Simulation summary

ClHHg (space group P4/nmm, #129) was studied in rev-vdW-DF2, where its magnetization M equals 0.00 μB/atom.